1. tetragonal BeZnSe2 [P-4m2]: WC (remark: doubtful: it includes the strain energy of another functional's geometry) ΔE_mix vs. F-43m ZnSe and F-43m BeSe 24.78 meV atom⁻¹
2. cubic BeZn3Se4 [P-43m]: WC (remark: doubtful: it includes the strain energy of another functional's geometry) ΔE_mix vs. F-43m ZnSe and F-43m BeSe 15.36 meV atom⁻¹